First-principles data

| formula | symmetry | system | theory | remark | result | lab value |
|---|---|---|---|---|---|---|
| monoclinic Pb7S2Se5 | C2/m, #12 | substitutional Bi on the S site (BiS), 1 out of 6 | PET-MAD-S 1.6 (machine-learned potential) | - | substitution energy 2.16 eV | - |
| chalcopyrite ZnGeAs2 | - | substitutional Na on the Ge site (NaGe), doped with 25% sodium | r²SCAN | - | lattice constant a 5.595 Å; lattice constant c 12.07 Å; mean distance from the doped site to its 4 nearest neighbours 2.987 Å; change in volume per atom 4.667 % | - |
| monoclinic ordered Hf0.5Ti0.5S2 | C2/m, #12 | two-dimensional structure, 1L | r²SCAN+D3(BJ) | - | electron affinity 5.69 eV | - |
| NaSr3Be3B3O9F4 | R3m | neutral B vacancy, 46-atom cell | r²SCAN | doubtful: the run may have ended in a false, metastable or unconverged electronic or spin state | net spin moment of the cell 3 μB | - |
| CaFeCoC2 | I-4m2 | (100) surface, 5.1 Å film | MACE-MPA-0 (machine-learned potential) | - | surface energy 1.88 J/m2 | - |
| tetragonal potassium silver fluoride KAgF4 | I4/mcm, #140 | neutral Ag vacancy (VAg), vs. pure elements, 24 atoms/cell | GGA-PBEsol | - | formation energy 6.44 eV | - |
| monoclinic gadolinium tantalum oxide GdTaO4 | P2/c, #13 | substitutional vanadium on the Ta site, 1 out of 4 | HSE | - | calculated widest gap near the Fermi level 3.908 eV; calculated gap between filled and empty levels 3.908 eV; net spin moment of the cell 28 μB; largest spin moment on one atom 6.939 μB | - |
| orthorhombic intermetallic La4PtPd3 | Pmm2, #25 | neutral La vacancy (VLa) (next to 3 Pd and 4 Pt), 32-atom simulation cell | r²SCAN | - | density of states within about 0.4 eV of the Fermi level 0.710 states/eV per atom | - |
| Ti2TaRu3 | Cmmm | (010) surface, 13.0 Å film | GAM | - | work function 4.29 eV | - |
| TaGe2 | P6222 | (11-20) surface, 9.1 Å film | vdW-DF3-opt1 | doubtful: it includes the strain energy of another functional's geometry | surface energy 1.69 J/m2 | - |
| hexagonal cesium iridium sulfide CsIrS2 | P63/mmc, #194 | - | r²SCAN | - | formation energy -0.83 eV/atom | - |
| triclinic CoBiAsO5 | P-1, #2 | substitutional Sb on the Bi site (SbBi), 1 out of 4 | HISS | - | calculated widest gap near the Fermi level 4.860 eV; calculated gap between filled and empty levels 4.860 eV; net spin moment of the cell 12 μB; largest spin moment on one atom 2.716 μB | - |
| tetragonal ordered Ga0.8Al0.2Sb | I-4m2, #119 | - | SCAN0 | - | calculated widest gap near the Fermi level 1.503 eV; calculated gap between filled and empty levels 1.503 eV | Ga0.8Al0.2Sb (alloy, F-43m): band gap = 0.94 eV (300 K, cast ingot, p-type 8.6e17 to 2.8e18 cm-3, optical) |
| post-perovskite NaCoF3 (1 1 0) | - | 11.4 Å slab | r²SCAN | - | electron affinity 3.60 eV | - |
| hexagonal intermetallic MgNi | P63/mmc, #194 | - | DFT-LDA | - | density of states within about 0.4 eV of the Fermi level 0.747 states/eV per atom | - |
| orthorhombic Cs2HgClBr3 (1 0 0) | Immm, #71 | 5.4 Å slab | HSE | - | electron affinity 3.33 eV | - |